Simulation summary

Compound  Space group  Case  Theory  Remark  Result
PdNiGe  P4/nmm, No. 129  -0.5% [001] uniaxial strain  DFT-PBEsol  -  mean atomic volume 13.3 Å3/atom
LiCaRuGa₃  R3m, No. 160  biaxial ε∥ = +0.75%, (0001) plane  hybrid DFT (HSE06)  -  lowest zone-centre optic mode frequency (negative when imaginary) 113.4 1/cm
O3-NaTiO₂  R-3m, No. 166  -  DFT-PBEsol  -  density of states within about 0.4 eV of the Fermi energy 0.475 states/eV per atom
Cd₂BiSbO₆  R-3, No. 148  -  HISS  -  theoretical lowest direct bandgap 4.554 eV; mh* (harmonic average over directions) 1.094 m0; GH 73.53 GPa; VRH Young's modulus 191.9 GPa; C11 297.9 GPa; C12 139.9 GPa
Hg3Be3Se4Te2  P3m1  -  DFT (r2SCAN)  -  formation energy from the elements -0.37 eV per atom
ZrTaAlC  Cm  -  hybrid DFT (HSE06)  -  formation energy from the elements -0.71 eV per atom
Na₂SrGeBr₆  R3, No. 146  -  DFT (r2SCAN)  without LO-TO splitting  ω_max(Γ) 169 1/cm
Sn2PbSi5  P-42m  -1.5% uniaxial strain along [001]  DFT-PBEsol  -  density of states within about 0.2 eV of the Fermi energy 0.026 states/eV per atom; strain energy Es 1.266 meV atom⁻¹; σ_uniaxial (tensile > 0) -1.040 GPa
Ba₂InO₃Br  P4/nmm, No. 129  -  PBEsol+D3(BJ)  doubtful: it includes the strain energy of another functional's geometry  formation energy from the elements -2.54 eV per atom
AgF₂H  P6₃/mmc, No. 194  -  RPA@r²SCAN  -  formation energy from the elements -1.31 eV per atom
CsAlSi  P6₃/mmc, No. 194  -  DFT (r2SCAN)  doubtful: the gap is so narrow that the bands may be inverted  mh* (harmonic average over directions) 0.247 m0
La2PtSi3  Imm2  -  DFT-PBEsol  -  formation energy from the elements -1.00 eV per atom
PdAuIn₂  P-3m1, No. 164  +3% biaxial strain parallel to (0001), zero out-of-plane strain  hybrid DFT (HSE06)  -  lowest zone-centre optic mode frequency (negative when imaginary) 71.90 1/cm
Mg3TaPd4  P4/mmm  -  PET-OMat-S (machine-learned potential)  -  GH 42.88 GPa; VRH Young's modulus 113.5 GPa; C11 153.9 GPa; C12 67.00 GPa; C13 98.01 GPa; C33 134.7 GPa
CsIrS₂  P-3m1, No. 164  -  SevenNet-l3i5 (machine-learned potential)  -  lowest zone-centre optic mode frequency (negative when imaginary) 46.99 1/cm
Cd₂Zn₂Se₃Te  R3m, No. 160  -  DFT-PBEsol  -  mean atomic volume 26.6 Å3/atom